formula & space group & case & theory & remark & result \\
\hline
W(CH3)6 adsorbed on Si-terminated tetragonal WSi2(112) precovered with 18.5 W per nm² & - & 1.24 nm² cell & RPBE//rev-vdW-DF2 & the same calculation in rev-vdW-DF2 missed its lab check on clean surfaces; an adsorbed state may be short-lived; it may split as it lands; the layer is metastable & adsorption energy (negative if bound) -2.15 eV \\
In-Ga-Zn oxide (amorphous, 2:1:3 metal atomic ratio) & - & H atom (neighbours Zn at 1.67 Å (which has 4 O), Zn at 1.78 Å (4 O), Zn at 2.18 Å (4 O); nearest O at 2.40 and 2.44 Å) at an O vacancy with one H 2.6 Å away (charge -1; as H on metal; the missing O was bonded to 3 In and 1 Zn; the metals nearest to the vacant site are In at 1.8 Å, Zn at 2.3 Å, In at 2.3 Å, In at 2.6 Å and Zn at 2.8 Å) & r2SCAN & such values missed their lab check, which had only other elements; a learned potential made the glass; it may ionize in a larger cell; metals trap two of the electrons, and in HSE06 such forms are almost never as stable as charge +1 & quadrupole coupling C_Q of ²H 0.045 MHz; field-gradient asymmetry η 0.81 \\
hydroxyl-covered anatase TiO$_{2}$(001) with a terminal OH density of 4.7 × 10¹⁴ cm⁻² & - & surface O atom (bonded to Ti, and to Al of the adsorbate; 0.2 Å below the adsorbate-free surface's top heavy atom) beside the adsorbed product of the step O-H* + AlCl3 → O-AlCl2* + HCl, coverage 0.78 per nm² & r²SCAN on r²SCAN+rVV10 geometries & the real surface's full reconstruction is left out; the product may have lower forms & Bader charge of O (ground state) -1.27 e; Bader charge of O (with the core hole, counting its charge) -0.77 e \\
hydroxylated monoclinic HfO2(-111), with 2.3 terminal OH and 2.3 bridging OH per nm² & - & reacted SiMe2Cl2 (split into C2H6ClSi (on Hf and O) and Cl (on Hf)), coverage 0.76 per nm² & r²SCAN on r²SCAN+rVV10 geometries & other products may be lower & shift of the vacuum level by the adsorbate (relative to the adsorbate-free surface) -0.07 eV \\
orthorhombic TiSi$_{2}$ & Cmcm, no. 63 & Al diffusion via vacancies, on Si's site, paired with a vacancy of Si, axes a < c < b, rich limits set by the pure elements or spontaneous vacancies, ignoring other compounds & RPBE on r²SCAN geometries & the same calculation in r2SCAN missed its lab check; diffusion in real samples may be far faster & activation energy of diffusion with equilibrium vacancies (Ti-rich) 0.76 eV; activation energy of diffusion with equilibrium vacancies (Si-rich) 1.45 eV \\
reaction Ru(tmm)(CO)3(g) + Al(CH3)3(g) → RuAl(s) + 2 CH3CCH(g) + 3 CO(g) + 3/2 H2(g) + CH4(g) & - & tmm: trimethylenemethane & r²SCAN+rVV10//rev-vdW-DF2 & this method missed its lab check, putting depositions too far uphill & electronic reaction energy 4.71 eV; reaction free energy with each gas at 1 bar (200 °C) 0.69 eV; reaction free energy with each gas at 1 bar (300 °C) -0.04 eV; reaction free energy with each gas at 1 bar (400 °C) -0.77 eV \\
(111) surface of silicon with every outermost atom terminated by a single hydrogen atom & - & etch step (*Si)3SiH + Br(g) → (*Si)3Si• + HBr(g) (Br• taking H), 1.15 nm² cell & rev-vdW-DF2//r²SCAN+rVV10 & r2SCAN+rVV10 missed its lab check on barriers; a barrierless path may exist; semilocal DFT tends to lower or remove radicals' barriers; the saddle may be that of another motion; without the halogen atom's spin-orbit coupling & transition-state energy (relative to the separated reactants) -0.87 eV \\
sapphire (Al$_{2}$O$_{3}$) & - & Fe interstitial, neutral, 2 unpaired electrons, 1e20 defects/cm³ & HSE06 (partly with r²SCAN force constants) + T-matrix and Boltzmann transport & the same calculation in r2SCAN missed its lab check; leaves out scattering by the defect's spin or reorientation; may not be converged in the phonon mesh & lattice thermal conductivity at 300 K (perpendicular to c) 24.7 W/(m K); lattice thermal conductivity at 300 K (along c) 27.0 W/(m K) \\
tetragonal BaTiO$_{3}$ & - & Br incorporated on the O sublattice, on the 1b site with 2 Ti neighbours at a mean 2.05 Å & r²SCAN with HSE06 band edges + a hydrogenic model with r²SCAN's band mass & the perfect host is probably unstable at 0 K; the host's gap is unsure; this method missed its lab check & transition level above valence band (+1/0) 3.31 eV; transition level below conduction band (+1/0) 0.00 eV \\
monoclinic ZrO$_{2}$ & - & complex of Ga incorporated on the Zr sublattice and C incorporated on the O sublattice, charge +3, on the O site with 3 Zr at 2.05 to 2.16 Å, atom: Ga with 1 C at 1.92 Å and 4 O at 1.92 to 2.00 Å, part of the defect & HSE06 ΔSCF on r²SCAN geometries & such values missed their lab check, which had only other elements & core-level Ga 2p binding-energy shift (relative to Ga on Zr's site at charge -1) 0.59 eV \\
β-Ga2O3 & C2/m & Li on Ga's site next to Ti on Ga's site, in its lowest form at each charge & DD-r²SCAN & not checked against measurements & relaxation volume (charge +1, Fermi level at the valence band top) 4.8 Å³; relaxation volume (charge +1, Fermi level at the conduction band bottom) 12.0 Å³ \\
elementary step RuCl2(CO)3* + Si* ⟶ RuCl(CO)3* + SiCl* on Si-precovered Ru(0001) at 12.6 Si per nm² & - & simulation cell of 1.59 nm² in the surface plane & optB88-vdW//rev-vdW-DF2 & the same calculation in rev-vdW-DF2 missed its lab check on clean surfaces' barriers; the layer has a lower arrangement that the search missed; the barrier may be far too high, as the path may not begin at the reactant's lowest pose; the search may have missed a lower arrangement of the layer; the clean surface's cell may differ in width; the clean surface's value is doubtful & energy of the transition state less that on the clean surface, both relative to the gas 2.31 eV \\
cubic Ir & Fm$\bar{3}$m, no. 225 & foreign Cu atom on the (111) crystal face, unreconstructed, with the B step (close-packed, with a triangular microfacet), on the vicinal (332) surface with terraces 12.5 Å wide, one Cu per 8.1 Å of step & PBEsol & the same calculation in r2SCAN+rVV10 missed its lab check & binding energy to the step (from its best terrace site to its best step site, positive if it gathers at steps) 0.51 eV; change in the step energy per length (on moving the Cu from the terrace to the step) -62 meV/Å; log10 of the ratio of its best step site's occupancy to its best terrace site's (dilute Boltzmann estimate at 25 °C) 8.6; log10 of the ratio of its best step site's occupancy to its best terrace site's (dilute Boltzmann estimate at 200 °C) 5.4; log10 of the ratio of its best step site's occupancy to its best terrace site's (dilute Boltzmann estimate at 400 °C) 3.8 \\
O_i near the m-HfO$_{2}$(001)/a-SiO$_{2}$ interface & - & 5.2 Å into the amorphous SiO2 from interface 2, bonded to 1 O + 2 Si at charge +1, bonded to 2 Si at charge -2, Fermi level at the VBM of monoclinic HfO2, against O2 molecules & HISS & one site in one model; not checked against measurements & formation energy (charge +1) 1.03 eV; formation energy (charge 0) 1.38 eV; formation energy (charge -1) 4.99 eV \\
SiO$_{2}$(101) (α-cristobalite, 4.9 single silanols/nm²) & - & band of the O-H stretch of OH bonded to La (one mode per cell) at the reacting site before the step La-O-H* + HfCl4 → La-O-HfCl3* + HCl (earlier: LaCp3 binds at O-H and loses Cp as CpH, then H2O replaces the grafted group's Cp with OH, releasing CpH (twice)), 1.6 nm² cell & r²SCAN+rVV10 & such values missed their lab check in r2SCAN+rVV10; other bonds also changed, which the equation doesn't show & harmonic wavenumber 3865 cm-1; anharmonic wavenumber (Morse estimate) 3677 cm-1; harmonic wavenumber with D in place of H 2815 cm-1 \\
amorphous indium-zinc oxide (1:5 In:Zn) & - & Zn atom (bonded to 5 O; to 4 O without the defect; 2.36 Å from the defect) at interstitial H (charge -1; as a hydroxyl; nearest metals Zn at 2.4 Å, Zn at 2.4 Å, Zn at 2.6 Å, Zn at 2.8 Å and In at 2.9 Å) & r2SCAN & such values missed their lab check; a learned potential made the glass; it may ionize in a larger cell; metals trap two of the electrons, and in HSE06 such forms are almost never as stable as charge +1 & quadrupole coupling C_Q of ⁶⁷Zn -9.0 MHz; field-gradient asymmetry η 0.76 \\